r²SCAN gives a Cd substitutional on Ga paired with H at an interstitial site in GaP (charge 0, C3v symmetry, atom: the defect's H, with 1 P and 1 Cd as neighbours) a bond angle P-H-Cd of 179 degrees.